Ge6 In14 Pd1 S28 [P-1] by r2SCANh -> formation energy -0.6 eV per atom